Calculated properties

Formula; Space group; Method; Remark; Energy of mixing ΔE_mix (reference states: Hf₂ZrTiS₈ and Sn₂ZrTiS₈, both in space group P2/m) [meV per atom]
TiZrSnHfS₈; P2/m; DFT (PBE); doubtful: it includes the strain energy of another functional's geometry; -4.495